Calculated properties

r2SCAN+rVV10 gives NaScTiPbO₆ (R3) a computed band gap of 2.73 eV.
M06-SX gives alpha-PbBiVO₅ (-1.5% axial strain in the [001] direction) a computed band gap of 4.40 eV.
DFT (r2SCAN) gives NiAs-type scandium monotelluride (P6₃/mmc) (+1% isotropic strain within the (112̄0) plane) a computed band gap of 0.00 eV.
DFT (PBEsol) predicts that Ca₃SrO₄ (Cmmm) has a computed band gap of 3.31 eV.
DFT (r2SCAN) gives CoNi₂Si₆ (P3̄m1) a computed band gap of 0.00 eV.
HISS gives MgZr2Rh (P4mm) (at 3 GPa) a computed band gap of 0.00 eV.
hybrid DFT (HSE06) gives BaIrPdO₆ (P312) (-2.4% isotropic strain within the (0001) plane) a computed band gap of 1.56 eV.
DD-RSH-CAM+SOC predicts that Ba3As2P4N8O6 (P-1) has a computed band gap of 6.79 eV.
SCAN gives cubic perovskite barium plumbate a computed band gap of 0.00 eV.
hybrid DFT (HSE06) predicts that Fe₂Co (Cmmm) has a computed band gap of 0.00 eV.
hybrid DFT (HSE06) gives AlB₄P₃As₂ (R3m) (pressurized to 6 GPa) a computed band gap of 0.73 eV.
DFT (r2SCAN) gives PtAu₄ (I4/m) (+1.5% equibiaxial strain in (100), other strain components zero) a computed band gap of 0.00 eV.
hybrid DFT (HSE06) predicts that ScZrSnN (P6̄m2) (cell parameters taken from ScTiSnN) has a computed band gap of 0.00 eV.
r2SCAN0 gives GaAl₃PAs₃ (Cm) (-0.5% isotropic strain within the (010) plane) a computed band gap of 2.92 eV.
r2SCAN0 gives hafnium dioxide (HfO₂) (Pca2₁) (-3% axial strain in the [001] direction) a computed band gap of 7.28 eV. When unstrained HfO2 (phase not stated) is measured, the band gap is 5.68 eV (approximate value).
r2SCAN+rVV10 gives CuAg₃In₂ (P2/m) a computed band gap of 0.00 eV.